DFT results

Ca2NI (space group P6_3/mmc) by r2SCAN meta-GGA -> ion-clamped dielectric constant 5.16, lattice contribution to the static dielectric constant 8.46, index of refraction 2.27, birefringence Δn 0.012, sub-bandgap reflectance 0.151, high-frequency polarizability α∞ 12.6 Å³ per formula unit
AuF (space group P21/m), at 600 K by r2SCAN+rVV10 -> a-axis lattice thermal conductivity 0.98 W/(m·K), lattice thermal conductivity κl in the b direction 10 W/(m·K), κL along c 1.7 W/(m·K)
Ba3Fe2O5Te (space group P4/mmm) by r2SCAN meta-GGA -> E_above_hull 34 meV/atom, cohesive energy Ec 5.17 eV per atom, crystallographic density Dx 6.17 g/cm3, formation energy with SOC -2.270 eV per atom
Cu2B2Se3S (space group C2) by r2SCAN meta-GGA -> second-order elastic constant C11 177 GPa, second-order elastic constant C12 78.5 GPa, second-order elastic constant C13 54.6 GPa, second-order elastic constant C22 161 GPa, second-order elastic constant C23 76.0 GPa, second-order elastic constant C33 174 GPa
ZrNbO4F (space group P2221) by r2SCAN meta-GGA -> largest squared electromechanical coupling factor for thickness-shear vibration 0.1 %, maximum e31,f of a clamped film 0.11 C m⁻², highest figure of merit for piezoelectric energy harvesting 0.09 GPa
CdCN2 (space group R-3m) by r2SCAN meta-GGA -> static dielectric constant ε0 11.1
Ba2SiSe5 (space group Cm) by r2SCAN and r2SCAN+rVV10 -> refractive index for light polarized at θ = 69° from z and φ = 180° from x 2.313, refractive index for light polarized along the b axis 2.380, refractive index for light polarized at θ = 21° from z and φ = 0° from x 2.420
ZnIn2SnO6 (space group R3) by r2SCAN meta-GGA (remark: signs depend on the cell's orientation) -> purely electronic Pockels coefficient r13 -0.18 pm/V, purely electronic Pockels coefficient r33 0.14 pm/V, purely electronic Pockels coefficient r11 -0.39 pm/V, purely electronic Pockels coefficient r51 -0.19 pm/V, purely electronic Pockels coefficient r22 -0.11 pm/V, purely electronic Pockels coefficient r41 0.00 pm/V
Ba3MoO6 (space group R-3), holes by r2SCAN + spin-orbit coupling (remark: The holes are so heavy that they may hop rather than move in bands, which the calculation assumes) -> thermoelectric power (TEP) at 300 K with doping of 1e+18 per cubic centimetre 774 uV/K, thermoelectric power (TEP) at 300 K with doping of 1e+19 per cubic centimetre 575 uV/K, thermoelectric power (TEP) at 300 K with doping of 1e+20 per cubic centimetre 377 uV/K, thermoelectric power (TEP) at 300 K with doping of 1e+21 per cubic centimetre 181 uV/K
LaCuMnSe3 (space group P2_1/m) by r2SCAN meta-GGA -> RMS atomic displacement (La, a axis, 298 K) 0.100 Å, rms vibrational amplitude of La in the b direction at 298 K 0.079 Å, root mean square atomic displacement (La, ∥ c, 298 K) 0.096 Å, RMS atomic displacement (Cu, a axis, 298 K) 0.133 Å, rms vibrational amplitude of Cu in the b direction at 298 K 0.119 Å, root mean square atomic displacement (Cu, ∥ c, 298 K) 0.108 Å
Ga2Se5 (space group C2/m) by r2SCAN + spin-orbit coupling -> σ/τ at zero doping and T = 900 K 0.0017 ×10¹⁸ per Ω m s
Ca2HfO4 (space group Pbam) by r2SCAN meta-GGA -> E_above_hull 3 meV/atom, cohesive energy Ec 6.65 eV per atom, crystallographic density Dx 5.84 g/cm3, formation energy with SOC -3.525 eV per atom